reactant complex of the gas-phase ligand exchange NbCp(CO)4 + AlH3 → NbH(CO)4 + AlH2Cp, multiplicity: singlet; ωB97X-D3(BJ); distance between the Nb and C atoms whose bond is broken in the reaction: 2.37 Å; Mayer bond order for the niobium–carbon bond that undergoes cleavage in the reaction: 2.02; distance between the Al and H atoms whose bond is broken in the reaction: 1.60 Å; Mayer bond order for the aluminum–hydrogen bond that undergoes cleavage in the reaction: 0.94; r_Nb–H (bond formed during the reaction): 4.37 Å; Mayer bond index of the Nb-H bond that the reaction creates: 0.00